{"formula": "tetragonal MgPb3S4", "sg": "P4/mmm, No. 123", "case": "ε_biax = +3% in the (001) plane, all other strains zero", "xc": "HLE16", "average electron effective mass [mₑ]": 0.28}
{"formula": "monoclinic C4H4N8", "sg": "P21/c, No. 14", "xc": "BEEF-vdW", "average electron effective mass [mₑ]": 1.98}